Calculated properties

formula; symmetry; case; method; orientationally averaged effective hole mass (harmonic average) [m_e]
ordered Y₃Sc₀.₅In₀.₅N₄; P2/m, #10; biaxial ε∥ = +0.5%, (001) plane; PBE+rVV10L; 0.433